Calculated properties

Compound  Space group  Theory  Bulk modulus [GPa]
Ru3LiC  Pm-3m  PBEsol  233